First-principles data

| Compound | Symmetry | System | Theory | Remark | Result |
|---|---|---|---|---|---|
| cubic InZn2Sr | #216 | - | LDA | - | energy of formation -0.10 eV per atom |
| rhombohedral AgSr2O2I | #166 | - | PET-MAD-S 1.6 (machine-learned potential) | without LO-TO splitting | top optical phonon 535 cm⁻¹ |
| KBiO2 | C2/c | +1% biaxial strain in the (010) plane | GGA-PBEsol | - | lowest optical phonon at the zone centre (negative if imaginary) 65.59 cm⁻¹; mean electronic relative permittivity 4.385; long-wavelength refractive index (mean over directions) 2.094 |
| In2Ga3Sb5 | I-4m2 | - | r²SCAN | - | energy of formation -0.22 eV per atom |